Simulation summary

We ran ωB97M-V/SMD//B3LYP-D4 with 12 explicit outer waters and a learned potential's vibrations on the aqueous conversion of [Ge(C6H5O3)(OH)4]⁻ (octahedral, singlet, ligand bound by 1 carbonyl O and 1 phenolic O) to [Ge(C6H5O3)(OH)4]⁻ (trigonal bipyramidal, singlet, ligand bound by 1 phenolic O) (ligand, in any protonation state: maltolate) (remark: not checked against measurements; unsure by about 10 kJ/mol) and found that its standard Gibbs free energy change at 25 °C is 23.0 kJ/mol.

When the aqueous conversion of [Ce(C9H6NO)(H2O)6]²⁺ (square antiprismatic, doublet, ligand bound by 1 phenolic O and 1 ring N) to [Ce(C9H6NO)(H2O)8]²⁺ (tricapped trigonal prismatic, doublet, ligand bound by 1 phenolic O) (balanced by liquid water; ligand, in any protonation state: 8-hydroxyquinolinate) is calculated with ωB97M-V/SMD//B3LYP-D4 with no outer waters (remark: not checked against measurements), the standard Gibbs free energy change at 25 °C is 22.6 kJ/mol.

When the aqueous conversion of [CeBr(H2O)8]³⁺ (tricapped trigonal prismatic, singlet) to [CeBr(H2O)7]³⁺ (square antiprismatic, singlet) (balanced by liquid water) is calculated with ωB97M-V/SMD//B3LYP-D4 with no outer waters (remark: not checked against measurements), the standard Gibbs free energy change at 25 °C is 3.3 kJ/mol.

We ran ωB97M-V/SMD//B3LYP-D4 with 12 explicit outer waters and a learned potential's vibrations on the aqueous conversion of [Ce(SO4)(H2O)7]²⁺ (tricapped trigonal prismatic, singlet, ligand bound by 2 sulfuryl O) to [Ce(SO4)(H2O)7]²⁺ (square antiprismatic, singlet, ligand bound by 1 sulfuryl O) (ligand, in any protonation state: sulfate) (remark: not checked against measurements; unsure by about 10 kJ/mol) and found that its standard Gibbs free energy change at 25 °C is 5.0 kJ/mol.